DFT results

anisotropic Eliashberg theory in r2SCAN run on HoBeSi [P-6m2] finished: anisotropic Eliashberg Tc (r2SCAN) = 0.0 K